First-principles data

1. KYSn2O6 in P4/mmm: r2SCAN formation energy -2.31 eV/atom